{"formula": "La₈CoRh₅", "sg": "I4̄, No. 82", "xc": "r²SCAN", "La 5d projected DOS at the Fermi level (states/eV per La atom)": 0.75, "La 4f projected DOS at the Fermi level (states/eV per La atom)": 0.074, "Co 3d projected DOS at the Fermi level (states/eV per Co atom)": 0.53, "Rh 4d projected DOS at the Fermi level (states/eV per Rh atom)": 0.20}